NbCuSi$_2$ (space group P4/nmm) by r2SCAN meta-GGA → density ρ 6.32 g/cm3, formation energy with respect to competing phases -41 meV per atom, E$_{coh}$ 5.37 eV per atom, Fermi-level density of states 0.15 per eV per atom
MgRu (space group P4/mmm) by r2SCAN meta-GGA → density ρ 6.63 g/cm3, E$_{coh}$ 3.84 eV per atom, Fermi-level density of states 0.617 per eV per atom
Li7Pr2C (space group P2/m) by r²SCAN+rVV10 → E$_f$ -0.03 eV per atom
ZrFe$_3$B$_2$ (space group P6/mmm) by DFT (PBE) → density ρ 7.31 g/cm3, formation energy with respect to competing phases 39 meV per atom, E$_{coh}$ 6.04 eV per atom, Fermi-level density of states 0.77 per eV per atom
AuTaN$_2$ (space group R-3m) by r²SCAN+rVV10 → calculated band gap 0.35 eV
CsNa2VO4 (space group I-42m) by r2SCAN meta-GGA → total magnetic moment per atom 0.00 μB per atom
Co$_2$CrBr$_6$ (space group Pc) by r²SCAN+U+rVV10 (remark: the magnetic order is undecided) → total magnetic moment per atom 0.22 μB per atom
PrAl₂Si₂ (space group P-3m1, #164) by DFT (PBE) → rigidity modulus 39 GPa, Young's modulus 100 GPa